Compound & System & Method & Remark & F 1s core-level binding energy (CLBE, from the surface's pre-adsorption vacuum level, aligned to one measured peak) [eV] \\
\hline
HfO$_{2}$($\bar{1}$11) (monoclinic, clean surface) & F atom (in F4W; bonded to W; F-W 1.85 Å) of the adsorbed product of the step WF5* → WF4* + F* (earlier: WF6 dissociates at its bond to F), θ = 0.76 nm⁻² & PBEsol ΔSCF on r2SCAN+rVV10 geometries & its lab check passed, but had no case like this; the product may have lower forms; less sure, as electrons probably drifted into a level that the hole pulls down & 690.65 \\